| Crystal | System | Theory | Remark | Result |
|---|---|---|---|---|
| Ta_n cluster (n = 5) on silylated α-cristobalite SiO2(101) (OSiMe3 coverage 2.4 nm⁻², OH coverage 2.4 nm⁻²) | lowest form found, unreacted with the surface | rev-vdW-DF2 | the same calculation in r2SCAN+rVV10 missed its lab check; may include a change of the surface itself; an atom lies within the surface; rests on an intact structure that is metastable against reacting with the surface; a cluster reacted with the surface in this method; the flat form isn't level | formation energy per atom relative to the bulk metal 3.14 eV; per-atom atomisation energy of the adsorbed cluster into gas-phase atoms, leaving the clean slab 5.12 eV; energy cost of dividing into two surface-bound clusters with 3 and 2 atoms 7.03 eV |
| Rh4 cluster adsorbed on the clean (-111) surface of monoclinic ZrO2 | lowest form found, unreacted with the surface | r2SCAN+rVV10 | this method missed its lab check | formation energy per atom relative to the bulk metal 2.07 eV; per-atom atomisation energy of the adsorbed cluster into gas-phase atoms, leaving the clean slab 3.72 eV; energy cost of dividing into two surface-bound clusters with 2 and 2 atoms 1.42 eV |
| a 4-atom Pd cluster on bare Si(100), with buckled dimers (p(2×2)) | lowest form found, unreacted with the surface | rev-vdW-DF2 | the same calculation in r2SCAN+rVV10 missed its lab check; rests on an intact structure that is metastable against reacting with the surface; the flat form isn't level | formation energy per atom relative to the bulk metal -0.07 eV; per-atom atomisation energy of the adsorbed cluster into gas-phase atoms, leaving the clean slab 4.09 eV; energy cost of dividing into two surface-bound clusters with 2 and 2 atoms 0.65 eV |
| 6-atom cobalt nucleus on the clean α-MoO3(010) surface | lowest form found, unreacted with the surface | r2SCAN+rVV10 | this method missed its lab check; an atom lies within the surface; the flat form isn't level; the reference is hcp Co, though this method puts fcc lower | formation energy per atom relative to the bulk metal 1.10 eV |